Calculated properties

According to r2SCAN, NbTcAl [Cmcm] has a formation energy of -0.39 eV/atom.

According to r2SCAN, CeFe2AsN [Cmcm] has a magnetic moment of 0.07 μB/atom.

At the PBE level, U5Sb3Te [P63/mcm, hexagonal] shows a density of 11.95 g/cm³, an energy above competing phases of 64 meV/atom, a cohesive energy of 4.88 eV/atom and a states at Fermi level of 2.92 per eV per atom.

According to r2SCAN, MgAuGa [P-62m, hexagonal] has a shear modulus of 34 GPa and a Young's modulus of 90 GPa.

At the r2SCAN level, Pr2AlCrO6 [R-3, rhombohedral] shows a formation energy of -3.33 eV/atom.

At the r2SCAN+rVV10 level, Cs2Na2Al3Cl13 [P1, triclinic] shows a formation energy of -2.06 eV/atom.

At the r2SCAN level, GdRhC2 [Amm2, orthorhombic] shows a magnetic moment of 1.75 μB/atom.

At the r2SCAN+rVV10 level, RbY3Te5 [C2/m, monoclinic] shows a formation energy of -1.66 eV/atom.

At the r2SCAN+U level, NiMnCrO4 [C2/c] shows a density of 5.19 g/cm³ and an energy above competing phases of 59 meV/atom.

At the a test of r2SCAN+U's magnetic order (no splitting calculated) level, NiCrO(AsO4) [C2/c] shows a mean altermagnetic splitting in HSE06 of 0.000 eV.

According to r2SCAN, lithium metagermanate (Li2GeO3) [P21/c, monoclinic] has a formation energy of -2.11 eV/atom.

According to PBE, Li2PtIn2 [Pn-3m, cubic] has a volume of 22.8 Å³/atom.